Within HSE06, La2HTe2F [P-6m2] is found to have a theoretical electronic band gap of 2.2 eV. Within r2SCAN+U, Rb2CuPdF6 [I4/mmm] is found to have an average volume per atom of 15 Å³ per atom. Ca2GaN [Cmcm] was studied in r²SCAN, where its elastic stiffness C44 equals 40.1 GPa, its elastic stiffness C55 equals 30.9 GPa and its elastic stiffness C66 equals 29.6 GPa. Within r²SCAN, Bi1 O2 [I4/m] is found to have a mean Bader charge on bismuth atoms of 2.23 e and a mean Bader charge on oxygen atoms of -1.11 e. Within r2SCAN+rVV10, Na1 Sb1 Te2 [R-3m] is found to have a magnitude of C_Q(Sb) of 22.6 MHz, a highest pure quadrupole resonance frequency of antimony of 6.77 MHz, an EFG V_zz (Te) of -0.62 ×10²¹ V/m² and a (V_xx − V_yy)/V_zz at the Te site of 0.00. Rb3K2OsO6 [C2/m] was studied in r²SCAN, where its average atomic basin volume of rubidium from Bader analysis equals 24.8 Å^3, its average atomic basin volume of potassium from Bader analysis equals 18.7 Å^3, its average atomic basin volume of osmium from Bader analysis equals 9.8 Å^3 and its average atomic basin volume of oxygen from Bader analysis equals 15.2 Å^3. CaSc3Pt4 [P4/mmm] was studied in r²SCAN, where its ε_2^inter(0.5 eV) equals 33, its ε_2^inter(0.75 eV) equals 11, its ε_2^inter(1 eV) equals 17, its ε_2^inter(1.25 eV) equals 15, its ε_2^inter(1.5 eV) equals 9.3 and its ε_2^inter(2 eV) equals 8.2. Within r²SCAN, Ag3 Au13 [Amm2] is found to have a DOS at E_F with SOC of 0.25 per eV per atom. Within r²SCAN, F6 Na1 Rb1 Ti1 [P312] is found to have an average atomic basin volume of rubidium from Bader analysis of 27.6 Å^3, an average atomic basin volume of sodium from Bader analysis of 8.2 Å^3, an average atomic basin volume of titanium from Bader analysis of 6.5 Å^3 and an average atomic basin volume of fluorine from Bader analysis of 17.3 Å^3. Cl3 Mg1 Rb1 [P6₃/mmc] was studied in r2SCAN+rVV10, where its G equals 16.9 GPa, its elastic modulus equals 42.5 GPa, its Poisson's ratio equals 0.26, its ρ_calc equals 2.84 g cm⁻³, its modulus of hydrostatic compression equals 28.9 GPa and its universal elastic anisotropy index equals 0.17. Measurements on Cl3 Mg1 Rb1 (6H, P63/mmc) find a density of 2.77 g/cm³ (single crystal). Fe1 Nb1 Ni4 [F-43m] was studied in r2SCAN with spin–orbit coupling, where its Nb orbital magnetic moment (spin quantization axis along a) equals -0.010 μB, its Fe orbital magnetic moment (spin quantization axis along a) equals 0.056 μB and its Ni orbital magnetic moment (spin quantization axis along a) equals 0.019 μB. Cu1 Pd4 Sb2 Sr1 [R-3m] was studied in r²SCAN, where its DOS at E_F with SOC equals 0.54 per eV per atom. YCuZn [P-62m] was studied in r²SCAN, where its Y 4d PDOS at E_F (states/eV/Y atom) equals 1.00, its Cu 3d PDOS at E_F (states/eV/Cu atom) equals 0.085 and its Zn 3d PDOS at E_F (states/eV/Zn atom) equals 0.009. NaAgRe2O8 [C2/m] was studied in r2SCAN+rVV10 shifted to the HSE06 gap, where its optical absorption edge at 1 μm⁻¹ (direct transitions only) equals 4.16 eV, its theoretical excess of the optical onset over the energy gap equals 0.17 eV, its optical absorption edge at 10 μm⁻¹ (direct transitions only) equals 4.30 eV, its linear absorption coefficient (direct transitions, 589 nm) equals 0.00 per μm and its photovoltaic efficiency limit of a 0.5 μm film from direct optical transitions equals 0.0 %. Within r2SCAN+rVV10, K4Nb2OS10 [Pca21] is found to have an average atomic basin volume of potassium from Bader analysis of 21.1 Å^3, an average atomic basin volume of niobium from Bader analysis of 11.6 Å^3, an average atomic basin volume of oxygen from Bader analysis of 19.1 Å^3 and an average atomic basin volume of sulfur from Bader analysis of 28.8 Å^3. CoCrTe6 [R-3] was studied in r²SCAN, where its magnetic moment equals 0.0 μB per atom. Within r²SCAN, Cu1 Fe1 Rh1 S4 [P4₁22] is found to have a magnetic moment of 0.0 μB per atom. Within r²SCAN, Ca5 Ga4 Mg1 [P4/mmm] is found to have an absorption cross section per unit volume of a small sphere in water from 400 to 700 nm of 27 μm²/μm³ and an absorption cross section per unit volume of a small sphere in water from 700 to 1350 nm of 4.8 μm²/μm³. Cu1 Na3 S8 Ti3 [R-3m] was studied in r²SCAN, where its average volume per atom equals 19 Å³ per atom. Within r2SCAN+U, F6 Ge1 Pu1 [R-3m] is found to have an average atomic basin volume of plutonium from Bader analysis of 16.8 Å^3, an average atomic basin volume of germanium from Bader analysis of 13.8 Å^3 and an average atomic basin volume of fluorine from Bader analysis of 17.6 Å^3. Within r²SCAN, Cu2 K1 O4 Y1 [P4/mmm] is found to have a ΔE_f of -1.9 eV atom⁻¹. C₁₂H₃₂Br₂CuO₁₀ [P-1] was studied in r2SCAN+rVV10, where its opposite-spin valence band edge below the VBM equals 0.39 eV and its fully spin-polarised energy range at the bottom of the conduction band equals 3.58 eV. CsTlZnF4 [P21/m] was studied in r²SCAN, where its effective hole mass parallel to a equals 2.3 m0 and its m_h* along b equals 6.1 m0. Ag1 Pd3 Te6 [R3] was studied in r2SCAN+rVV10, where its mean Bader charge on silver atoms equals 0.14 e, its mean Bader charge on palladium atoms equals -0.14 e and its mean Bader charge on tellurium atoms equals 0.05 e. orthorhombic CoTe2 [Pnnm] was studied in r²SCAN, where its Co 3d PDOS at E_F (states/eV/Co atom) equals 0.26, its Te 5s PDOS at E_F (states/eV/Te atom) equals 0.014 and its Te 5p PDOS at E_F (states/eV/Te atom) equals 0.22. Within r²SCAN, N1 Si1 Ti3 [Cmcm] (remark: metallic, and in good metals electrons carry most of the heat) is found to have a K/G of 1.58, a longitudinal sound velocity of 8.57 km/s, a S-wave velocity V_S of 5.02 km/s, a Debye velocity of 5.57 km/s, a θ_Debye of 705 K and a κ_ph,min of 1.9 W/(m K). Within r²SCAN, Au3 Ga1 Y1 [Pnma] is found to have an average volume per atom of 19 Å³ per atom. RhCmO₃ [Pnma] was studied in r²SCAN, where its abs(m_s) on Cm (SOC) equals 6.14 μB. Within r²SCAN, Cd1 Lu2 Rh3 [P-3m1] is found to have an EFG V_zz (Lu) of 3.85 ×10²¹ V/m², a (V_xx − V_yy)/V_zz at the Lu site of 0.00, a magnitude of C_Q(Lu) of 325 MHz, a highest pure quadrupole resonance frequency of lutetium of 69.7 MHz, an EFG V_zz (Cd) of -2.32 ×10²¹ V/m² and a (V_xx − V_yy)/V_zz at the Cd site of 0.00. K2 O6 S2 Se1 [P2₁/c] was studied in r²SCAN, where its energy above hull (E_hull) equals 57 meV per atom, its E_coh per atom equals 4.05 eV atom⁻¹ and its ρ_calc equals 2.58 g cm⁻³. As measured, it has a density of 2.57 g/cm³ (X-ray diffraction). Within r²SCAN, Au1 Pt1 Zn2 [P4/mmm] is found to have an ε_2^inter(0.5 eV) of 65, an ε_2^inter(0.75 eV) of 46, an ε_2^inter(1 eV) of 28, an ε_2^inter(1.25 eV) of 19, an ε_2^inter(1.5 eV) of 13 and an ε_2^inter(2 eV) of 6.5. Within r²SCAN, Ba3Sc2O5Te [P4/mmm] is found to have a Ba 5p orbital occupancy per atom of 5.9, a Ba 5p-band center vs. VBM (occupied states) of -12.24 eV, a Sc 3d orbital occupancy per atom of 1.3, a Sc 3d-band center vs. VBM (occupied states) of -3.52 eV, an O 2p orbital occupancy per atom of 5.1 and an O 2p-band center vs. VBM (occupied states) of -3.03 eV.